DFT results

Ce2Sb in I4/mmm by r2SCAN+rVV10 → normalized volume derivative of the magnetic moment, (V/M)(dM/dV) 1.16, bulk modulus (K) 51.8 GPa
CaFeN3 in No. 51 by r2SCAN → normalized volume derivative of the magnetic moment, (V/M)(dM/dV) 0.71, bulk modulus (K) 69.7 GPa